r2SCANh gives monoclinic K8Ba3CdIr4O16 (C2) a magnetization M of 0.00 Bohr magnetons per atom.
LDA predicts that hexagonal Zr7W2Ge2C8 (P6_3/mmc) has a magnetization M of 0.00 Bohr magnetons per atom.
HSE06 predicts that ZnB2O4 (R-3) has a magnetization M of 0.00 Bohr magnetons per atom.
r2SCAN+U predicts that triclinic Mg7Mn5Fe5Ge6O32 (P-1) has a magnetization M of 0.00 Bohr magnetons per atom.
r2SCAN gives hexagonal YZrB4 (P6/mmm) a magnetization M of 0.00 Bohr magnetons per atom.
r2SCAN gives tetragonal Ta33Ni7Si8 (I422) a magnetization M of 0.00 Bohr magnetons per atom.
r2SCAN gives Ti2CSb2 (P-3m1) a magnetization M of 0.00 Bohr magnetons per atom.
r2SCAN predicts that wurtzite beryllium monosulfide has a magnetization M of 0.00 Bohr magnetons per atom.
r2SCAN gives tetragonal Mg5O4Te (P-42_1m) a magnetization M of 0.00 Bohr magnetons per atom.
r2SCAN predicts that orthorhombic CaCoSi2 (Pbcm) has a magnetization M of 0.00 Bohr magnetons per atom.
r2SCAN predicts that tetragonal Li4CaMg4 (I4/mmm) has a magnetization M of 0.00 Bohr magnetons per atom.
r2SCAN predicts that monoclinic vanadyl arsenate (Cc) has a magnetization M of 0.00 Bohr magnetons per atom.
r2SCAN gives tetragonal Cs5Cd4As2Te2Br3 (P4/mmm) a magnetization M of 0.00 Bohr magnetons per atom.
r2SCAN gives ZrTc2 (Fd-3m) a magnetization M of 0.00 Bohr magnetons per atom.
r2SCAN+rVV10 predicts that NiSeO4 (Cmcm) has a magnetization M of 0.00 Bohr magnetons per atom.
r2SCAN gives TaNb2Sn (P4/nmm) a magnetization M of 0.00 Bohr magnetons per atom.
r2SCAN gives hexagonal YAl2C2 (P6_3/mmc) a magnetization M of 0.00 Bohr magnetons per atom.
r2SCAN predicts that Sc4Hf3O12 (P-1) has a magnetization M of 0.00 Bohr magnetons per atom.
r2SCAN+rVV10 gives tetragonal La2SbTe (P4/mmm) a magnetization M of 0.00 Bohr magnetons per atom.
r2SCAN+rVV10 gives orthorhombic SrZn3O4 (Cmc2_1) a magnetization M of 0.00 Bohr magnetons per atom.
r2SCAN gives trigonal Ag15AuHg3In5 (P-3m1) a magnetization M of 0.00 Bohr magnetons per atom.
r2SCAN gives monoclinic lutetium orthoniobate (C2/m) a magnetization M of 0.00 Bohr magnetons per atom.
r2SCAN gives rhombohedral BeGaAlO4 (R-3) a magnetization M of 0.00 Bohr magnetons per atom.
r2SCAN predicts that tetragonal Sr4As2O (P4/nmm) has a magnetization M of 0.00 Bohr magnetons per atom.